First-principles data

1. Al2 Ga1 P2 Sb1 (space group P3m1): MACE-MPA-0 (machine-learned potential) formation energy -0.35 eV/atom
2. Ni2 Pr1 Sb2 (space group I4/mmm): MACE-MPA-0 (machine-learned potential) (remark: not the ground state) formation energy -0.61 eV/atom
3. Cd2 Se1 Te1 (space group P3m1): PBEsol+D3 (remark: doubtful: it includes the strain energy of another functional's geometry) formation energy -0.40 eV/atom
4. H1 P1 Te3 (space group R-3): PET-OMat-S (machine-learned potential) formation energy 0.34 eV/atom
5. Mo1 O6 W1 (space group Pmma), Pmma atomic arrangement with 33% mixed pairs: DFT-PBEsol formation energy -2.10 eV/atom
6. C5 Ge1 Sn1 Ti5 (space group Cm): DFT (LDA) formation energy -0.20 eV/atom
7. Fe2PtPd (space group Pmmm): DFT-PBEsol formation energy -0.14 eV/atom
8. I6 Pb1 Tl4 (space group Pbam): LAK (remark: doubtful: it includes the strain energy of another functional's geometry) formation energy -0.94 eV/atom
9. I3 P3 Ti2 (space group Pm): MS2 (remark: doubtful: it includes the strain energy of another functional's geometry) formation energy -0.44 eV/atom
10. Mo2 S2 Se1 Te1 (space group P3m1): optB86b-vdW (remark: doubtful: it includes the strain energy of another functional's geometry) formation energy -0.71 eV/atom
11. Ge7 Sn1 (space group Pmm2): PET-MAD-S 1.6 (machine-learned potential) formation energy 0.02 eV/atom
12. Cs1 H6 Hf1 K1 O6 (space group R3): DFT-PBE (remark: doubtful: it relaxed to a cell whose proportions differ from the given one's by over 8%) formation energy -1.66 eV/atom
13. K2 Nb1 O6 Ta1 (space group P4/mmm): DFT-r2SCAN (remark: doubtful: it includes the strain energy of another functional's geometry) formation energy -2.85 eV/atom
14. Eu1 Ge2 Pt2 Sm1 (space group Pmmn): PBE+U formation energy -0.97 eV/atom
15. Al1 Lu1 P2 (space group P3m1): WC formation energy -0.69 eV/atom
16. S4 Sn1 V1 (space group P3m1): r2SCAN+rVV10 (remark: doubtful: it includes the strain energy of another functional's geometry) formation energy -0.76 eV/atom
17. C2 Ga1 In1 Mn6 (space group P4/mmm): WC (remark: doubtful: it includes the strain energy of another functional's geometry) formation energy -0.10 eV/atom
18. BaCd2CSe (space group P3m1): DFT (LDA) formation energy -0.11 eV/atom
19. Ge2 Sb2 Se6 Sn1 (space group R3m): rev-vdW-DF2 formation energy -0.26 eV/atom
20. Cu3 Ga2 O6 Sc1 (space group C2/m): DFT-PBE (remark: doubtful: it includes the strain energy of another functional's geometry) formation energy -1.60 eV/atom
21. S1 Se5 Zn6 (space group P3m1): DFT-PBEsol formation energy -0.69 eV/atom
22. Ag2 Au3 Bi3 In2 (space group C2/m): DFT-PBEsol formation energy 0.02 eV/atom
23. In2 N1 P1 (space group Pmc2_1): PBE+D4 formation energy -0.03 eV/atom
24. Cs2AgScCl6 (space group P-3m1): PET-OMat-S (machine-learned potential) formation energy -1.97 eV/atom